{"formula": "ordered Mg0.25Cd0.75Se0.5S0.5", "sg": "Cmm2", "xc": "HSE", "remark": "doubtful: it includes the strain energy of another functional's geometry", "energy of mixing ΔE_mix (reference states: MgCd3S4 and MgCd3Se4, both in space group P-43m) [meV per atom]": 6.336}
{"formula": "ordered Mg0.25Cd0.75Se0.75S0.25", "sg": "R3m", "xc": "HSE", "remark": "doubtful: it includes the strain energy of another functional's geometry", "energy of mixing ΔE_mix (reference states: MgCd3S4 and MgCd3Se4, both in space group P-43m) [meV per atom]": 4.532}
{"formula": "ordered Mg0.25Cd0.75Se0.25S0.75", "sg": "R3m", "xc": "WC", "remark": "doubtful: it includes the strain energy of another functional's geometry", "energy of mixing ΔE_mix (reference states: MgCd3S4 and MgCd3Se4, both in space group P-43m) [meV per atom]": 4.600}